Simulation summary

Crystal	Case	Method	Remark	Result
gas-phase reaction InH2Cl → InHCl + H	-	CCSD(T)//PBE0-D3(BJ)	not checked against measurements	bond dissociation enthalpy at 298 K 290.8 kJ mol⁻¹
the gas-phase reaction HfCp2(OH)2 → HfCp2(OH) + OH	-	CCSD(T)//PBE0-D3(BJ)	not checked against measurements	bond dissociation enthalpy at 298 K 473.8 kJ mol⁻¹
gas-phase reaction AlMe3(PMe3) → AlMe3 + PMe3	-	CCSD(T)//PBE0-D3(BJ)	-	bond dissociation enthalpy at 298 K 86.4 kJ mol⁻¹
the gas-phase reaction GaEt2 → GaEt + Et	-	PBE0-D3(BJ)	not checked against measurements	bond dissociation enthalpy at 298 K 126.8 kJ mol⁻¹; entropy of reaction, ΔS_rxn (T = 298 K, P = 1 bar) 178 J/(mol K)
gas-phase reaction Zn(iPr-amd)2 → Zn(iPr-amd) + iPr-amd	iPr-amd: N,N'-diisopropylacetamidinato	ωB97M(2)//PBE0-D3(BJ)	not checked against measurements	bond dissociation enthalpy at 298 K 384.4 kJ mol⁻¹
gas-phase reaction GeCl3(NH2) → GeCl2(NH2) + Cl	-	CCSD(T)//PBE0-D3(BJ)	-	bond dissociation enthalpy at 298 K 378.3 kJ mol⁻¹
gas-phase reaction InMe3(C2H4) → InMe3 + C2H4	-	PBE0-D3(BJ)	this method missed its lab check; a ligand is only loosely held	bond dissociation enthalpy at 298 K 26.6 kJ mol⁻¹; entropy of reaction, ΔS_rxn (T = 298 K, P = 1 bar) 123 J/(mol K)
gas-phase reaction Se(vinyl)Cl → SeCl + vinyl	-	PBE0-D3(BJ)	not checked against measurements	bond dissociation enthalpy at 298 K 297.6 kJ mol⁻¹; entropy of reaction, ΔS_rxn (T = 298 K, P = 1 bar) 161 J/(mol K)